Calculations on In2SeTe (I41/amd, tetragonal) with r²SCAN+rVV10 yield a mean Bader effective charge Q_B of In of 0.77 e, a mean Bader effective charge Q_B of Te of -0.62 e and a mean Bader effective charge Q_B of Se of -0.91 e.
With r²SCAN+rVV10, we obtain for Bi4CuNi2 (Cmcm, orthorhombic) a mean Bader effective charge Q_B of Ni of -0.33 e, a mean Bader effective charge Q_B of Cu of -0.03 e and a mean Bader effective charge Q_B of Bi of 0.17 e.
Calculations on AlGa6In (P4/mmm, tetragonal) with r2SCAN yield a mean Bader effective charge Q_B of In of 0.22 e, a mean Bader effective charge Q_B of Ga of -0.14 e and a mean Bader effective charge Q_B of Al of 0.65 e.
With r²SCAN+rVV10, we obtain for C8H10K4O13 (C2, monoclinic) a mean Bader effective charge Q_B of K of 0.88 e, a mean Bader effective charge Q_B of H of 0.40 e, a mean Bader effective charge Q_B of C of 1.13 e and a mean Bader effective charge Q_B of O of -1.27 e.
With r2SCAN, we obtain for CoIn3Sc3Sn2 (P-62m, hexagonal) a mean Bader effective charge Q_B of Sc of 1.47 e, a mean Bader effective charge Q_B of Co of -0.96 e, a mean Bader effective charge Q_B of In of -0.21 e and a mean Bader effective charge Q_B of Sn of -1.41 e.
With r2SCAN, we obtain for InNdZn (P63/mmc, hexagonal) a mean Bader effective charge Q_B of Nd of 1.39 e, a mean Bader effective charge Q_B of Zn of -0.49 e and a mean Bader effective charge Q_B of In of -0.89 e.
With r²SCAN+rVV10, we obtain for AgSn2SeS3 (R-3m) a mean Bader effective charge Q_B of Ag of 0.45 e, a mean Bader effective charge Q_B of Sn of 1.44 e, a mean Bader effective charge Q_B of Se of -0.72 e and a mean Bader effective charge Q_B of S of -0.87 e.
Calculations on YZn2 (Imma, orthorhombic) with r2SCAN yield a mean Bader effective charge Q_B of Y of 1.63 e and a mean Bader effective charge Q_B of Zn of -0.81 e.
Calculations on CoRhSn2Ta2 (Pm, monoclinic) with r2SCAN yield a mean Bader effective charge Q_B of Ta of 1.28 e, a mean Bader effective charge Q_B of Co of -1.08 e, a mean Bader effective charge Q_B of Rh of -1.52 e and a mean Bader effective charge Q_B of Sn of 0.02 e.
Calculations on CMoV (P3m1, trigonal) with r2SCAN yield a mean Bader effective charge Q_B of V of 1.13 e, a mean Bader effective charge Q_B of Mo of 0.50 e and a mean Bader effective charge Q_B of C of -1.63 e.
Calculations on Co3NiY4 (Pmm2, orthorhombic) with r2SCAN yield a mean Bader effective charge Q_B of Y of 1.49 e, a mean Bader effective charge Q_B of Co of -1.46 e and a mean Bader effective charge Q_B of Ni of -1.56 e.
Calculations on CuGeNbSi (P4/nmm, tetragonal) with r2SCAN yield a mean Bader effective charge Q_B of Nb of 1.03 e, a mean Bader effective charge Q_B of Cu of -0.22 e, a mean Bader effective charge Q_B of Ge of -0.37 e and a mean Bader effective charge Q_B of Si of -0.43 e.
With r²SCAN+rVV10, we obtain for C4H8N2O (P21/c, monoclinic) a mean Bader effective charge Q_B of C of 0.76 e, a mean Bader effective charge Q_B of H of 0.10 e, a mean Bader effective charge Q_B of O of -1.30 e and a mean Bader effective charge Q_B of N of -1.28 e.
With r2SCAN, we obtain for Ag3Bi3S8Ti (R-3m, rhombohedral) a mean Bader effective charge Q_B of Ag of 0.52 e, a mean Bader effective charge Q_B of Bi of 1.34 e, a mean Bader effective charge Q_B of Ti of 1.89 e and a mean Bader effective charge Q_B of S of -0.94 e.
With r2SCAN, we obtain for Ba2SrPt (Pnna) a mean Bader effective charge Q_B of Ba of 0.81 e, a mean Bader effective charge Q_B of Sr of 0.57 e and a mean Bader effective charge Q_B of Pt of -2.20 e.
With r²SCAN+rVV10, we obtain for GaBi (P4/nmm) a mean Bader effective charge Q_B of Ga of 0.09 e and a mean Bader effective charge Q_B of Bi of -0.09 e.
With r2SCAN, we obtain for Ba2Cu2In (Cmmm, orthorhombic) a mean Bader effective charge Q_B of Ba of 1.13 e, a mean Bader effective charge Q_B of Cu of -0.66 e and a mean Bader effective charge Q_B of In of -0.93 e.
With r2SCAN, we obtain for Ca2Pd2ZnGa (Ibam) a mean Bader effective charge Q_B of Ca of 1.37 e, a mean Bader effective charge Q_B of Pd of -1.50 e, a mean Bader effective charge Q_B of Zn of 0.09 e and a mean Bader effective charge Q_B of Ga of 0.18 e.
Calculations on silicon tetrafluoride (SiF4) (I-43m, cubic) with r²SCAN+rVV10 yield a mean Bader effective charge Q_B of Si of 3.40 e and a mean Bader effective charge Q_B of F of -0.85 e.
Calculations on F2MnO (P21/c, monoclinic) with r²SCAN+U yield a mean Bader effective charge Q_B of Mn of 1.76 e, a mean Bader effective charge Q_B of O of -0.16 e and a mean Bader effective charge Q_B of F of -0.80 e.
With r2SCAN, we obtain for Al2CuZr6 (P-62m, hexagonal) a mean Bader effective charge Q_B of Zr of 0.79 e, a mean Bader effective charge Q_B of Cu of -1.86 e and a mean Bader effective charge Q_B of Al of -1.43 e.
Calculations on Au3Ca2Ga4Sn (P-4m2, tetragonal) with r2SCAN yield a mean Bader effective charge Q_B of Ca of 1.45 e, a mean Bader effective charge Q_B of Au of -1.23 e, a mean Bader effective charge Q_B of Ga of 0.19 e and a mean Bader effective charge Q_B of Sn of 0.02 e.
Calculations on AlCo2GaRh4 (P4/mmm, tetragonal) with r2SCAN yield a mean Bader effective charge Q_B of Co of 0.45 e, a mean Bader effective charge Q_B of Rh of -0.89 e, a mean Bader effective charge Q_B of Ga of 0.61 e and a mean Bader effective charge Q_B of Al of 2.03 e.
With r²SCAN+rVV10, we obtain for F16Sn6Ti (C2/c, monoclinic) a mean Bader effective charge Q_B of Ti of 2.53 e, a mean Bader effective charge Q_B of Sn of 1.63 e and a mean Bader effective charge Q_B of F of -0.77 e.
With r2SCAN, we obtain for Sc4Ta2Al3C3 (C2/c) a mean Bader effective charge Q_B of Sc of 1.58 e, a mean Bader effective charge Q_B of Ta of 1.21 e, a mean Bader effective charge Q_B of Al of -0.84 e and a mean Bader effective charge Q_B of C of -2.08 e.
With r²SCAN+rVV10, we obtain for AmI2S2 (P-1, triclinic) a mean Bader effective charge Q_B of Am of 1.69 e, a mean Bader effective charge Q_B of S of -0.34 e and a mean Bader effective charge Q_B of I of -0.51 e.
With r2SCAN, we obtain for Fe5Si (P-3m1, trigonal) a mean Bader effective charge Q_B of Fe of 0.06 e and a mean Bader effective charge Q_B of Si of -0.29 e.
Calculations on O10P2PuRa2 (C2/m, monoclinic) with r²SCAN+U yield a mean Bader effective charge Q_B of Ra of 1.74 e, a mean Bader effective charge Q_B of Pu of 2.78 e, a mean Bader effective charge Q_B of P of 3.85 e and a mean Bader effective charge Q_B of O of -1.40 e.
With r2SCAN, we obtain for Ga4In3Sn2 (P-1, triclinic) a mean Bader effective charge Q_B of In of 0.12 e, a mean Bader effective charge Q_B of Ga of -0.09 e and a mean Bader effective charge Q_B of Sn of 0.01 e.
Calculations on Ba4GeI3 (P2/c) with r²SCAN+rVV10 yield a mean Bader effective charge Q_B of Ba of 1.24 e, a mean Bader effective charge Q_B of Ge of -2.18 e and a mean Bader effective charge Q_B of I of -0.92 e.
Calculations on AgAsOS (P21) with r2SCAN yield a mean Bader effective charge Q_B of Ag of 0.42 e, a mean Bader effective charge Q_B of As of 1.50 e, a mean Bader effective charge Q_B of O of -1.22 e and a mean Bader effective charge Q_B of S of -0.70 e.
Calculations on MgCrO(PO4) (C2/c) with r²SCAN+U yield a mean Bader effective charge Q_B of Mg of 1.77 e, a mean Bader effective charge Q_B of Cr of 1.96 e, a mean Bader effective charge Q_B of P of 3.87 e and a mean Bader effective charge Q_B of O of -1.52 e.